DFT results

## IGZO in P2/m, no. 10, Rh substitutional on Ga, Ga and Zn ordered in rows, charge +1, spin 1/2, about Cs symmetry, nucleus: Rh with 5 O at 1.86 to 2.05 Å, part of the defect and with the most spin
DD-PBE0 on HSE06 geometries results
remark: transition-metal guests' couplings missed their lab check; the orbital term is left out, and may be large
isotropic ¹⁰³Rh hyperfine coupling a: 49.9 MHz
axial ¹⁰³Rh hyperfine coupling b (A∥ = a + 2b): 24.7 MHz